{"compound": "gamma-trisilicon tetranitride", "method": "PBEsol", "ΔE (vs. I-43d phase) [meV atom⁻¹]": -5.77}